First-principles data

Crystal & Space group & Functional & Remark & Result \\
\hline
TaZr2C & Cmmm & PET-OMat-S (machine-learned potential) & - & atomic volume 17.6 Å^3/atom \\
GdCuO$_{2}$ & R$\bar{3}$m, no. 166 & PBEsol+U+SOC & doubtful & hole effective mass m$_{h}$* harmonically averaged over directions 1.108 m_0 \\